First-principles data

[r²SCAN] AgAu3 (space group Pmm2, orthorhombic): near-Fermi-level density of states (DOS, window half-width ≈ 0.4 eV) = 0.256 states/eV per atom
[PBEsol] ZnAgPd3 (space group C2/m, monoclinic), (001) surface, 14.1 Å film: vacuum work function = 4.57 eV
[HSE03] In2ZnPdPt2Hf3 (space group Amm2, orthorhombic), (010) surface, 19.3 Å film (remark: doubtful: it includes the strain energy of another functional's geometry): γ_surf = 1.82 J m-2
[MACE-MPA-0 (machine-learned potential)] SrCaMg4As2P2 (space group Cmmm): V/N = 23.4 Å^3/atom
[PBEsol] LaLi2NaP2 (space group P-3m1, trigonal): theoretical band gap Eg = 0.70 eV
[PBEsol] AlCr4V (space group P4/mmm, tetragonal), (101) surface, 10.9 Å film: theoretical band gap Eg = 0.00 eV
[r2SCAN+SOC] Ti3Nb2Ge3 (space group P63/mcm), neutral Nb-on-Ge antisite, 32-atom cell: near-Fermi-level density of states (DOS, window half-width ≈ 0.4 eV) = 0.701 states/eV per atom
[vdW-DF3-opt2] GaAl4N5 (space group I4/m), (110) surface, 13.7 Å film (remark: doubtful: it includes the strain energy of another functional's geometry): γ_surf = 2.46 J m-2
[r2SCAN+rVV10] Ni2MoSi3 (space group Pmc2_1, orthorhombic), point defect Fe_Mo, 1 in 4: near-Fermi-level density of states (DOS, window half-width ≈ 0.4 eV) = 0.269 states/eV per atom, spin polarisation of the electronic states near the Fermi level = 9.54 %, net μ_spin per cell = 1.944 Bohr magnetons, largest local magnetic moment (spin contribution) = 1.907 Bohr magnetons
[PET-MAD-S 1.6+D3(BJ) (machine-learned potential)] ordered LiGaSe0.5S1.5 (space group C2, monoclinic): isotropic shear modulus μ (Hill approximation) = 22.72 GPa, Hill-averaged Young's modulus = 58.59 GPa, maximum phonon frequency at Γ (simulation cell) = 394.6 cm⁻¹, alloy formation enthalpy from the I-42d parent compounds LiGaS2 and LiGaSe2 = 2.802 meV/atom, ν_VRH = 0.290, longitudinal wave velocity of the polycrystalline aggregate = 4.786 km/s
[PET-OMAD-S (machine-learned potential)] Ru2Ta16C9 (space group C2/m, monoclinic), middle pair: energy of the pair relative to the two isolated defects = -0.100 eV
[HSE06] Na2AgPO4 (space group I-42m), (100) surface, 7.2 Å film: electron affinity (EA) = 3.60 eV